| Crystal | Case | Method | Remark | Result |
|---|---|---|---|---|
| A-type La2O3 | Mn(La), charge +2, spin 1, about C3v symmetry, nucleus: Mn with 4 O at 1.68 to 1.73 Å, part of the defect and with the most spin | hybrid DFT (HSE06) | transition-metal guests' couplings missed their lab check; the orbital term is left out, and may be large | principal ⁵⁵Mn hyperfine value (smallest in size) -3.63 MHz; principal ⁵⁵Mn hyperfine value (middle in size) -144 MHz; principal ⁵⁵Mn hyperfine value (largest in size) -144 MHz; core-polarization part of the isotropic ⁵⁵Mn hyperfine coupling -222 MHz |
| CN-covered Rh(100) | 1.16 nm² surface supercell | rev-vdW-DF2 | - | work function (13.8 per nm²) 9.00 eV; mean Bader charge per adsorbate (13.8 per nm²) -0.33 e |